Computed values

PtCs2H2 (I4/mmm) by PBEsol+SOC -> theoretical energy gap 1.08 eV
GaSnCsF6 (P1), uniaxial strain ε = -3.6% along [001] by AM05 -> volume 18.7 Å^3/atom
Ti8PbGe3 (Imm2) by HSE06 -> DOS near EF (about ±0.4 eV) 0.427 states/eV per atom
NaBeAs (P63/mmc) by RPA@r2SCAN -> E_form -0.55 eV/atom
Pb3ZrSr4O12 (P-1), +1.6% biaxial (010) strain at constant perpendicular cell length by HISS -> theoretical energy gap 2.50 eV
SnInCu (P42/mmc) by PET-OMat-S (machine-learned potential) -> bulk modulus 57 GPa
ordered ZnS0.4Te0.6 (I-4m2) by HSE06 -> conduction-band effective mass 0.15 m_e
Nb3Te2 (I4/mmm) by HSE06+D3(BJ) (remark: without LO-TO splitting) -> highest Γ-point phonon frequency 290 1/cm